A Ga atom (bonded to 4 O; to 5 O without the defect; 3.59 Å from the defect) at interstitial H (charge -1; as H on metal; nearest metals In at 1.9 Å, In at 2.3 Å, Ga at 3.2 Å, In at 3.2 Å and In at 3.3 Å) in amorphous InGaZnO4 of low density (5.53 g/cm³) was studied in r²SCAN (remark: not checked against measurements; a learned potential made the glass; usually not the lowest form at this charge; without the cell's charged background, about 0.2 eV higher per unit of positive charge; with the core hole its sign may differ), where its initial-state gallium 1s core-electron binding energy minus its mean value in the film without defects equals -0.17 eV and its Ga 1s binding energy shift without final-state effects, relative to the same atom in the absence of the defect equals -0.22 eV.